{"formula": "amorphous gallium zinc oxide with an atomic Ga:Zn ratio of 1:1", "case": "H atom (neighbours Zn at 1.68 Å (which has 3 O), Zn at 1.72 Å (3 O); nearest O at 2.60 and 2.82 Å) at an O vacancy holding one H (charge 0; as H on metal; the missing O was bonded to 1 Ga and 3 Zn; nearest metals Zn at 1.9 Å, Zn at 2.1 Å, Ga at 2.1 Å, Zn at 3.0 Å and Ga at 3.3 Å)", "xc": "LAK on r2SCAN geometries", "remark": "not checked against measurements; a learned potential made the glass; the structure isn't a minimum in HSE06; it may ionize in a larger cell; this form is never the stable one in HSE06", "A_iso(¹H) [MHz]": 13.1, "¹H A-tensor principal value (smallest by absolute value) [MHz]": 11.7, "¹H HFCC (intermediate-magnitude principal component) [MHz]": 11.8, "¹H hyperfine interaction along the principal axis of strongest coupling [MHz]": 15.7}
{"formula": "Ga2O3 with an amorphous structure", "case": "H that isn't a hydroxyl's at an O vacancy holding one H (charge 0; with one electron trapped on metals)", "xc": "LAK on r2SCAN geometries", "remark": "not checked against measurements; a learned potential made the glass; such forms are almost never the stable ones; some sites may ionize in a larger cell", "mean value of the isotropic ¹H hyperfine parameter over 33 sites [MHz]": 60, "lowest ¹H A_iso among 33 sites [MHz]": -59, "highest ¹H isotropic hyperfine coupling A_iso among 33 sites [MHz]": 303, "standard deviation (1σ) of the ¹H isotropic hyperfine coupling constant over 33 sites [MHz]": 79, "¹H Fermi-contact hyperfine coupling, mean of the 11 sites with 1 bonded Ga [MHz]": 83, "¹H Fermi-contact hyperfine coupling, mean of the 19 sites with 2 bonded Ga [MHz]": 44}
{"formula": "amorphous In-Ga oxide (In:Ga = 1:2)", "case": "H that isn't a hydroxyl's at an O vacancy holding one H (charge 0; with one electron trapped on metals)", "xc": "LAK on r2SCAN geometries", "remark": "not checked against measurements; a learned potential made the glass; such forms are almost never the stable ones; some sites may ionize in a larger cell; some sites have a separate and much higher structure than the next lower charge's", "mean isotropic hyperfine coupling constant of ¹H over the 8 sites bonded to 1 In and 1 Ga [MHz]": 48}
{"formula": "a-InGaZnO (In:Ga:Zn = 1:3:6)", "case": "H atom (neighbours Zn at 1.62 Å (which has 3 O), Zn at 1.92 Å (4 O); nearest O at 2.50 and 2.64 Å) at an O vacancy with one H 2.4 Å away (charge 0; as H on metal; the missing O was bonded to 1 Ga and 2 Zn; the metals nearest to the vacant site are Zn at 1.6 Å, Ga at 1.8 Å, Ga at 2.7 Å, Zn at 2.9 Å and Zn at 3.4 Å)", "xc": "HSE06 on r2SCAN geometries", "remark": "not checked against measurements; a learned potential made the glass; this form is never the stable one in HSE06", "A_iso(¹H) [MHz]": 32.5, "¹H A-tensor principal value (smallest by absolute value) [MHz]": 29.7, "¹H HFCC (intermediate-magnitude principal component) [MHz]": 30.3, "¹H hyperfine interaction along the principal axis of strongest coupling [MHz]": 37.6}
{"formula": "a-InGaZnO (In:Ga:Zn = 3:1:2)", "case": "H that isn't a hydroxyl's at an O vacancy holding one H (charge 0; with one electron trapped on metals)", "xc": "r2SCAN", "remark": "not checked against measurements; a learned potential made the glass; such forms are almost never the stable ones; most sites may ionize in a larger cell", "mean value of the isotropic ¹H hyperfine parameter over 7 sites [MHz]": 86, "lowest ¹H A_iso among 7 sites [MHz]": 31, "highest ¹H isotropic hyperfine coupling A_iso among 7 sites [MHz]": 125, "standard deviation (1σ) of the ¹H isotropic hyperfine coupling constant over 7 sites [MHz]": 34}
{"formula": "amorphous In-Ga-Zn oxide (In:Ga:Zn = 2:1:1)", "case": "H atom (neighbours Zn at 1.67 Å (which has 3 O), In at 1.83 Å (4 O); nearest O at 2.32 and 2.72 Å) at an O vacancy with one H 3.4 Å away (charge 0; as H on metal; the missing O was bonded to 3 In and 1 Zn; the metals nearest to the vacant site are Ga at 1.7 Å, In at 1.8 Å, In at 2.3 Å, Zn at 2.9 Å and In at 3.6 Å)", "xc": "r2SCAN", "remark": "not checked against measurements; a learned potential made the glass; this form is never the stable one in HSE06", "A_iso(¹H) [MHz]": 10.6, "¹H A-tensor principal value (smallest by absolute value) [MHz]": 9.2, "¹H HFCC (intermediate-magnitude principal component) [MHz]": 9.7, "¹H hyperfine interaction along the principal axis of strongest coupling [MHz]": 12.9}
{"formula": "amorphous Ga-Zn oxide (Ga:Zn = 1:2)", "case": "H atom (neighbours Ga at 1.67 Å (which has 4 O), Zn at 1.75 Å (3 O); nearest O at 2.75 and 2.92 Å) at an O vacancy holding one H (charge 0; as H on metal; the missing O was bonded to 2 Ga and 1 Zn; nearest metals Zn at 1.7 Å, Ga at 2.1 Å, Ga at 2.1 Å, Ga at 3.4 Å and Zn at 3.4 Å)", "xc": "HSE06 on r2SCAN geometries", "remark": "not checked against measurements; a learned potential made the glass; it may ionize in a larger cell; this form is never the stable one in HSE06", "A_iso(¹H) [MHz]": 47.1, "¹H A-tensor principal value (smallest by absolute value) [MHz]": 37.9, "¹H HFCC (intermediate-magnitude principal component) [MHz]": 39.4, "¹H hyperfine interaction along the principal axis of strongest coupling [MHz]": 64.0}
{"formula": "amorphous InGaZnO4 of low density (4.75 g/cm³)", "case": "H atom (neighbours Zn at 1.68 Å (which has 3 O), In at 2.13 Å (5 O); nearest O at 2.69 and 3.08 Å) at an O vacancy holding one H (charge 0; as H on metal; the missing O was bonded to 2 In and 1 Zn; nearest metals In at 2.1 Å, Zn at 2.2 Å, In at 2.4 Å, Ga at 3.1 Å and Ga at 3.8 Å)", "xc": "LAK on r2SCAN geometries", "remark": "not checked against measurements; a learned potential made the glass; it may ionize in a larger cell; this form is never the stable one in HSE06", "A_iso(¹H) [MHz]": 62.3, "¹H A-tensor principal value (smallest by absolute value) [MHz]": 57.4, "¹H HFCC (intermediate-magnitude principal component) [MHz]": 58.3, "¹H hyperfine interaction along the principal axis of strongest coupling [MHz]": 71.3}
{"formula": "a-InGaZnO (In:Ga:Zn = 1:4:1)", "case": "H atom (neighbours Ga at 1.62 Å (which has 3 O), Ga at 1.88 Å (4 O); nearest O at 2.54 and 2.65 Å) at an O vacancy holding one H (charge 0; as H on metal; the missing O was bonded to 3 Ga and 1 Zn; nearest metals Ga at 1.7 Å, Ga at 1.9 Å, Ga at 2.5 Å, Zn at 2.7 Å and Ga at 3.6 Å)", "xc": "LAK on r2SCAN geometries", "remark": "not checked against measurements; a learned potential made the glass; it may ionize in a larger cell; this form is never the stable one in HSE06", "A_iso(¹H) [MHz]": 8.5, "¹H A-tensor principal value (smallest by absolute value) [MHz]": 7.4, "¹H HFCC (intermediate-magnitude principal component) [MHz]": 7.5, "¹H hyperfine interaction along the principal axis of strongest coupling [MHz]": 10.5}
{"formula": "a-InGaZnO (In:Ga:Zn = 2:3:1)", "case": "H atom (neighbours Ga at 1.62 Å (which has 3 O), Ga at 1.98 Å (4 O); nearest O at 2.58 and 2.62 Å) at an O vacancy holding one H (charge 0; as H on metal; the missing O was bonded to 1 In and 2 Ga; nearest metals Ga at 1.8 Å, Ga at 2.0 Å, In at 2.5 Å, In at 2.6 Å and Ga at 3.5 Å)", "xc": "r2SCAN", "remark": "not checked against measurements; a learned potential made the glass; it may ionize in a larger cell; this form is never the stable one in HSE06", "A_iso(¹H) [MHz]": 16.6, "¹H A-tensor principal value (smallest by absolute value) [MHz]": 14.3, "¹H HFCC (intermediate-magnitude principal component) [MHz]": 14.6, "¹H hyperfine interaction along the principal axis of strongest coupling [MHz]": 21.0}
{"formula": "amorphous Ga-Zn oxide (Ga:Zn = 5:1)", "case": "H atom (no metal; nearest O at 2.75 and 2.83 Å; H at 0.746 Å) at an O vacancy with two H 2.3 and 2.4 Å away (charge +1; as H2; the missing O was bonded to 3 Ga; the metals nearest to the vacant site are Ga at 1.7 Å, Ga at 2.6 Å, Ga at 2.8 Å, Ga at 2.9 Å and Ga at 3.4 Å)", "xc": "HSE06 on r2SCAN geometries", "remark": "not checked against measurements; a learned potential made the glass; this form is never the stable one in HSE06", "A_iso(¹H) [MHz]": 2.6, "¹H A-tensor principal value (smallest by absolute value) [MHz]": -0.4, "¹H HFCC (intermediate-magnitude principal component) [MHz]": 0.7, "¹H hyperfine interaction along the principal axis of strongest coupling [MHz]": 7.4}
{"formula": "a-InGaZnO (In:Ga:Zn = 3:2:1)", "case": "H atom (neighbours Ga at 1.64 Å (which has 4 O), Zn at 1.68 Å (3 O); nearest O at 2.43 and 2.59 Å) at an O vacancy holding one H (charge 0; as H on metal; the missing O was bonded to 1 In, 1 Ga and 2 Zn; nearest metals Zn at 1.9 Å, Ga at 1.9 Å, Zn at 2.4 Å, In at 2.4 Å and Ga at 2.6 Å)", "xc": "r2SCAN", "remark": "not checked against measurements; a learned potential made the glass; this form is never the stable one in HSE06", "A_iso(¹H) [MHz]": 17.9, "¹H A-tensor principal value (smallest by absolute value) [MHz]": 14.6, "¹H HFCC (intermediate-magnitude principal component) [MHz]": 15.7, "¹H hyperfine interaction along the principal axis of strongest coupling [MHz]": 23.3}
{"formula": "amorphous gallium zinc oxide with an atomic Ga:Zn ratio of 2:1", "case": "H atom (neighbours Ga at 1.86 Å (which has 4 O); nearest O at 2.43 and 2.44 Å; H at 0.922 Å) at an O vacancy holding two H (charge +1; as H2; the missing O was bonded to 2 Ga and 2 Zn; nearest metals Ga at 2.2 Å, Ga at 2.3 Å, Zn at 2.3 Å, Zn at 2.4 Å and Zn at 3.4 Å)", "xc": "r2SCAN", "remark": "not checked against measurements; a learned potential made the glass; this form is never the stable one in HSE06", "A_iso(¹H) [MHz]": 242, "¹H A-tensor principal value (smallest by absolute value) [MHz]": 227, "¹H HFCC (intermediate-magnitude principal component) [MHz]": 228, "¹H hyperfine interaction along the principal axis of strongest coupling [MHz]": 273}